formula; space group; method; bulk elastic modulus [GPa]
Pt3SnBi2; Cmcm; r2SCAN; 123